Computed values

- elementary step CH₃F* + * → CH₃* + F* on Co(0001): rev-vdW-DF2 (remark: the barrier may be too low, as DFT didn't follow the whole path) C-F distance in the transition state (breaking bond) 2.05 Å, magnitude of the transition state's imaginary frequency (rigid slab) 318 cm-1, net Bader charge on the adsorbate in the transition state -0.42 e, zero-point correction to the forward barrier -0.13 eV